Computed values

tetragonal Bi2O2Se(112)/tetragonal K2PdCl4(201); r2SCAN+rVV10 with HSE06 band edges; conduction offset (film less substrate) -0.46 eV
orthorhombic Sc2Se3(001)/cubic Bi2Sn2O7(110); r2SCAN+rVV10 with HSE06 band edges; conduction offset (film less substrate) 0.22 eV
I4/mmm Ca2ZnN2(001) on Pbcn BiVO4(010); r2SCAN+rVV10 with HSE06 band edges (remark: this method missed its lab check); conduction offset (film less substrate) 0.93 eV
hexagonal CdSe(10-10)/cubic PbS(111); r2SCAN+rVV10 with HSE06 band edges (remark: this method missed its lab check); conduction offset (film less substrate) 0.00 eV
scheelite-type SrZnF4(112)/orthorhombic PbCl2(001); r2SCAN+rVV10 with HSE06 band edges (remark: this method missed its lab check); conduction offset (film less substrate) 0.92 eV
eulytite-type Bi4Ge3O12(100)/monoclinic TaON(100); r2SCAN+rVV10 with HSE06 band edges (remark: this method missed its lab check); conduction offset (film less substrate) 0.80 eV
rhombohedral Ba2BiSbO6(10-14)/zinc-blende AlSb(110); r2SCAN+rVV10 with HSE06 band edges (remark: this method missed its lab check); conduction offset (film less substrate) -0.08 eV
orthorhombic BaTiO3(100)/cubic CsPbCl3(100); r2SCAN+rVV10 with HSE06 band edges (remark: this method missed its lab check); conduction offset (film less substrate) -0.57 eV
orthorhombic Ba3P4(110)/orthorhombic PdSe2(001); r2SCAN+rVV10 with HSE06 band edges; conduction offset (film less substrate) 0.46 eV
I4/mmm CaO2(001) on P4/nmm PbClF(001); r2SCAN+rVV10 with HSE06 band edges (remark: this method missed its lab check); conduction offset (film less substrate) 2.38 eV
tetragonal BiOF(001)/cubic CdSe(100); r2SCAN+rVV10 with HSE06 band edges (remark: this method missed its lab check); conduction offset (film less substrate) 0.41 eV
Fm-3m PbSe(110) on P3121 Te(10-10); r2SCAN+rVV10 with HSE06 band edges (remark: this method missed its lab check); conduction offset (film less substrate) 0.21 eV
orthorhombic FeP2(010)/cubic CsPbF3(110); r2SCAN+rVV10 with HSE06 band edges (remark: this method missed its lab check); conduction offset (film less substrate) -0.91 eV
cubic ZnSe(100)/tetragonal Pb2ZrTiO6(110) [perovskite (100)]; r2SCAN+rVV10 with HSE06 band edges (remark: this method missed its lab check); conduction offset (film less substrate) -0.10 eV
orthorhombic Bi2GeO5(100)/tetragonal Cu2HgGeS4(001); r2SCAN+rVV10 with HSE06 band edges; conduction offset (film less substrate) -0.63 eV
cubic SrTiO3(100)/tetragonal BiOF(001); r2SCAN+rVV10 with HSE06 band edges (remark: this method missed its lab check); conduction offset (film less substrate) 0.20 eV
I41/a CaWO4(001) on R-3m Bi2Te2Se(0001); r2SCAN+rVV10 with HSE06 band edges (remark: this method missed its lab check); conduction offset (film less substrate) 2.37 eV
tetragonal AgAlSe2(110)/cubic Si(111); r2SCAN+rVV10 with HSE06 band edges (remark: this method missed its lab check); conduction offset (film less substrate) -0.01 eV
pyrite-type RuSe2(100)/orthorhombic BiInO3(110); r2SCAN+rVV10 with HSE06 band edges; conduction offset (film less substrate) -1.57 eV
Pnma PbCl2(100) on I4/mmm Ba2SnO4(001); r2SCAN+rVV10 with HSE06 band edges (remark: this method missed its lab check); conduction offset (film less substrate) -0.76 eV
cubic PbS(100)/tetragonal InGaP2(100) [zincblende (110)]; r2SCAN+rVV10 with HSE06 band edges (remark: this method missed its lab check); conduction offset (film less substrate) -1.20 eV
P4/nmm BiOF(001) on P63/m Si3N4(10-10); r2SCAN+rVV10 with HSE06 band edges (remark: this method missed its lab check); conduction offset (film less substrate) -3.02 eV
orthorhombic BiVO4(010)/orthorhombic Ca3VN3(100); r2SCAN+rVV10 with HSE06 band edges (remark: this method missed its lab check); conduction offset (film less substrate) -1.12 eV
R-3m Bi2GeTe4(0001) on P42/mnm GeO2(100); r2SCAN+rVV10 with HSE06 band edges (remark: this method missed its lab check); conduction offset (film less substrate) 0.17 eV
cubic PbSe(100)/cubic CoO(100); r2SCAN+rVV10 with HSE06 band edges (remark: this method missed its lab check); conduction offset (film less substrate) -2.85 eV
tetragonal CuAlSe2(101)/tetragonal ZnGeP2(101), lattice match 2; r2SCAN+rVV10 with dielectric-dependent hybrid r2SCAN band edges (remark: this method missed its lab check); conduction offset (film less substrate) 0.15 eV
cubic GaSb(110)/cubic Bi4Si3O12(110); r2SCAN+rVV10 with HSE06 band edges (remark: this method missed its lab check); conduction offset (film less substrate) -1.08 eV
6H SiC(10-10)/cubic PbS(100); r2SCAN+rVV10 with HSE06 band edges (remark: this method missed its lab check); conduction offset (film less substrate) 1.24 eV
Pnma PbBr2(100) on F-43m CdSe(110); r2SCAN+rVV10 with HSE06 band edges (remark: this method missed its lab check); conduction offset (film less substrate) 0.62 eV
cubic BeS(100)/orthorhombic BiF3(010); r2SCAN+rVV10 with HSE06 band edges (remark: this method missed its lab check); conduction offset (film less substrate) 1.34 eV
tetragonal ZnSnAs2(110)/rhombohedral Ba2BiSbO6(11-20); r2SCAN+rVV10 with HSE06 band edges (remark: this method missed its lab check); conduction offset (film less substrate) -0.63 eV
orthorhombic LaInO3(001)/pyrite-type PtAs2(110); r2SCAN+rVV10 with HSE06 band edges (remark: this method missed its lab check); conduction offset (film less substrate) 1.78 eV